Computed values

Within PBEsol ΔSCF on r2SCAN+rVV10 geometries, a C atom (bonded to 3 H and C; one of 4 alike) of intact adsorbed SiH3(NiPr2) on clean Ge(100)-p(2×2) surface with asymmetric dimers (coverage 0.78 per nm²) (remark: not checked against measurements) is found to have a C 1s core-level shift (CLS) from the line of C with bonds to 3 H and to C in gas-phase SiH3(NiPr2) of -0.27 eV.